crystal	space group	system	theory	remark	highest zone-center phonon [cm⁻¹]
B4N2AsP	Pm	at a pressure of 4.5 GPa	SevenNet-0 (machine-learned potential)	doubtful: it relaxed to a cell whose proportions differ from the given one's by over 8%; without LO-TO splitting	1103